First-principles data

compound & case & method & remark & result \\
\hline
gaseous IrCp(chd) & name: (1,3-cyclohexadiene)(cyclopentadienyl)iridium & binary-encounter-Bethe (BEB) theory on G0W0 levels//ωB97X-D3(BJ) & not checked against measurements & Maxwellian electron-impact ionization rate coefficient at T_e = 2 eV 2.3e-15 m³/s; Maxwellian electron-impact ionization rate coefficient at T_e = 3 eV 1.3e-14 m³/s; Maxwellian electron-impact ionization rate coefficient at T_e = 5 eV 6.7e-14 m³/s; Maxwellian electron-impact ionization rate coefficient at T_e = 10 eV 2.9e-13 m³/s \\
hydroxyl-covered α-phase Al2O3(0001), terminal OH 5.1 nm⁻², bridging OH 5.1 nm⁻² & etch step *Al + *OH + HCl(g) + H2O(g) → *Al-Cl + H2O(g) + H2O(g) (HCl turning OH into H2O, with H2O as the proton's relay), 1.37 nm² slab model & r2SCAN+rVV10 & - & equilibrium length of the product's new Al-Cl bond 2.10 Å \\
protolytic elimination of HF from WOF2I2 + HI to form WOFI3 in the gas phase & - & PBE0-D3(BJ)//ωB97X-D3(BJ) & the same calculation in ωB97M-V missed its lab check on activation energies & activation enthalpy ΔH‡ at 298 K for the singlet pathway from isolated reactants 57.9 kJ mol⁻¹ \\
Co at the Sc site of the Σ11 (113) symmetric tilt grain boundary about [1-10] in L1₂ Al3Sc & with 0.9 solute atoms per square nanometre & DFT-PBEsol & not checked against measurements & energy of segregation from the same kind of site in bulk Al3Sc to the most stable site (negative if bound) -0.96 eV \\
reaction Rh(MeCp)(chd)* → Rh(chd)* + (MeCp)* on Rh(100) & chd: 1,3-cyclohexadiene & r2SCAN+rVV10//rev-vdW-DF2 & the same calculation in rev-vdW-DF2 missed its lab check; an adsorbed state has a lower form, perhaps behind a barrier; the path may rise further; only an estimate, as no saddle converged & E_a from the adsorbed reactant 0.23 eV \\
initially bare CoSi2(111), ending in a Si-Co-Si trilayer, after adsorbing 16.4 O per nm² & reaction H2O(g) → O(surface) + H2(g), 1.10 nm² cell & rev-vdW-DF2//r2SCAN+rVV10 & not checked against measurements; a rebuilt layer, which a real surface needn't reach; the slab may be too thin & mean ΔE_rxn from zero up to this coverage -1.58 eV \\
amorphous In-Zn-O with In:Zn = 2:1 & Zn atom (bonded to 3 O; to 4 O without the defect; 2.95 Å from the defect) at interstitial H (charge -1; as a hydroxyl; nearest metals Zn at 2.5 Å, Zn at 2.6 Å, In at 2.7 Å, In at 2.8 Å and In at 2.9 Å) & DFT-r2SCAN & such values missed their lab check; a learned potential made the glass; metals trap two of the electrons, and in HSE06 such forms are almost never as stable as charge +1; includes a lasting rearrangement of the glass & electric quadrupole interaction constant C_Q(⁶⁷Zn) 48.3 MHz; EFG asymmetry parameter η 0.48 \\
Si(100)-(2×1), with one H on each dimer atom & reaction Si-H* + BCl3 → Si-Cl* + BHCl2 (ligand's swap with surface hydrogen), 1.18 nm² cell & transition-state theory on HSE06-D3(BJ)//r2SCAN+rVV10 with a ωB97M-V cluster correction & not checked against measurements & log10(k/s⁻¹) from the adsorbed state at 300 °C 5.5; log10(k/s⁻¹) from the adsorbed state at 400 °C 6.4 \\
OH-terminated α-cristobalite SiO2(101), 4.9 single SiOH/nm² & reaction O-La(iPrCp)2* + O3 → O-La(iPrCp)(iPrCpO3)* (oxidant's insertion; following O-H* + La(iPrCp)3 → O-La(iPrCp)2* + iPrCpH; the grafted La is bonded to two O and two OH of the surface), lateral cell area of 1.63 nm² & r2SCAN+rVV10 & not checked against measurements; a barrierless path may exist; a higher saddle may lie on the way; one determinant describes ozone poorly; other bonds change too; the reference surface relaxed to a lower form & reverse activation barrier E_a(rev) 2.52 eV \\
BAs (F-43m) with C on 6.25% of the As sites (2.3×10²¹ cm⁻³) & periodic array of neutral dopants, at the undoped r2SCAN lattice, no spin-orbit coupling & TASK on r2SCAN geometries & not checked against measurements & rms hole–defect scattering matrix element of the dopant multiplied by supercell volume Ω, for q = 0.93 Å⁻¹ at 0.52 eV from the valence band maximum 30 eV Å³ \\
shorted FeCAP made of (001)-oriented Pca21 ZrO2 and W(110) electrodes & 8 cation planes thick, bcc W strained to fit the film, abrupt single-domain model, polarization counted from cubic fluorite, with 1/2 O removed for each outermost cation at its top interface, polarized away from the top interface & TASK on r2SCAN+rVV10 geometries & not checked against measurements & top-interface CBO shift from the stoichiometric-interface value -0.23 eV \\
diamond-cubic Ge & interstitial C (C_i), at the measured lattice, charge +1, spin 1/2, about C2v symmetry, nucleus: Ge with 4 Ge at 2.39 to 2.45 Å, 3.53 Å from the atom with the most spin, mean of 2 alike & DFT-HSE06 & the isotropic part lacks core polarization & ⁷³Ge hyperfine principal value A_1 (ordered by increasing magnitude) -9.53 MHz; intermediate-magnitude principal value of the ⁷³Ge hyperfine tensor -9.70 MHz; ⁷³Ge principal hyperfine coupling constant (largest in magnitude) -17.2 MHz \\
reaction TiCp2* → Ti(Cp)* + (Cp)* on Si-terminated TiSi(210) (axes b < c < a) & - & harmonic transition-state theory on optB88-vdW//rev-vdW-DF2 & the same calculation in rev-vdW-DF2 missed its lab check on barriers; the surface itself rearranges; DFT didn't follow the whole path & log10 of the forward rate constant in s⁻¹ at 200 °C 6.3; log10 of the forward rate constant in s⁻¹ at 300 °C 7.5; log10 of the forward rate constant in s⁻¹ at 400 °C 8.4 \\
gas-phase ligand-exchange TS for InCl3 + SiH(CH3)3 → InHCl2 + SiCl(CH3)3 & singlet PES & ωB97X-D3(BJ) & - & length of the developing silicon–chlorine bond 2.57 Å; Mayer bond order (MBO) of the Si–Cl bond being formed 0.47 \\
SiO2/Si(110) & O atom (bonded to 2 Si at 1.61 to 1.63 Å with an angle of 150°; 2.5 Å from the defect's centre; 0.2 Å into the amorphous SiO2 from the interface) at interstitial H (charge +1; 1.3 Å into the Si from the interface) in a stack & PBEsol ΔSCF on HSE06 geometries & atoms' shifts narrowly missed their lab check; one small model of the interface & O 1s binding energy shift relative to the average inside the defect-free amorphous SiO2 -0.24 eV; O 1s core-level shift in the initial-state approximation, relative to the average for atoms inside the amorphous SiO2 in the absence of the defect 0.84 eV; core-hole screening part of the oxygen 1s XPS peak shift from the mean position inside the defect-free amorphous SiO2 layer -1.08 eV \\
HF/H3PO4 cleavage of the Si-O bond in Si(OH)3-OH in water & microsolvated by 3 additional H2O, c(preassociated etchant) = 1 mol/L, associative path & r2SCAN-D4/SMD//B3LYP-D4 & this method missed its lab check; in ωB97M-V/SMD it lies below a neighboring minimum, so is no barrier from that side & relative free energy of the second transition structure (H transfer) at 25 °C, with the sum of the isolated reactants set to zero 16.9 kJ mol⁻¹ \\